K<sub>2</sub>MnCl<sub>2</sub>F<sub>4</sub> (I4/mmm, No. 139)
functional: DFT (r2SCAN)
max. atomic moment: 2.48 Bohr magnetons
J<sub>s</sub>: 0.18 T
energy change from FM to the most stable non-FM ordering: 0.0 meV per magnetic atom

NH<sub>4</sub>PCl<sub>4</sub> (P-1, No. 2)
functional: r2SCAN+D4
net magnetization: 0.00 Bohr magnetons per atom